{"compound": "clean Ge(111)-2x2, adatom model", "system": "reaction SiHCl3(g) → SiCl3* + H* (dissociative adsorption; SiCl3 goes to the Ge rest atom and H to the Ge adatom) at an adatom and the nearest rest atom (bare Ge and bare Ge), 1.66 nm² surface cell", "method": "HSE06-D3(BJ)//r²SCAN+rVV10", "remark": "not checked against measurements", "adsorption energy before reaction (negative if bound) [eV]": -0.60, "reaction energy (from the separated reactants to the product) [eV]": -0.57, "reaction energy (from the separated reactants to the product, at the best site found) [eV]": -1.17}